V10SrO15 (Cmce) was studied in r2SCAN+U (remark: the magnetic order is undecided), where its site magnetic moment (max.) equals 1.73 Bohr magnetons, its saturation magnetic polarisation J_s equals 0.00 T and its ferromagnetic stabilization energy relative to the lowest competing magnetic order equals -58 meV per magnetic atom. Co(C6H6O2N4S)2(NO3)2 (P-1) was studied in r2SCAN meta-GGA (remark: the magnetic order is undecided), where its site magnetic moment (max.) equals 2.57 Bohr magnetons, its saturation magnetic polarisation J_s equals 0.07 T and its ferromagnetic stabilization energy relative to the lowest competing magnetic order equals 0.0 meV per magnetic atom.